First-principles data

formula, space group, system, method, remark, highest zone-center phonon frequency [cm-1]
NaSbF4 (sodium tetrafluoroantimonate), R-3m, -, PET-MAD-S 1.6+D3(BJ) (machine-learned potential), without LO-TO splitting, 439
CaAl2, P6/mmm, started as P6/mmm, PET-MAD-S 1.6 (machine-learned potential), without LO-TO splitting, 348
Mo4Al2CO, P-3m1, -, MACE-MPA-0 (machine-learned potential), without LO-TO splitting, 436
calcium scandium niobium oxide (Ca2ScNbO6), P4/mmm, -, MACE-MPA-0 (machine-learned potential), without LO-TO splitting, 800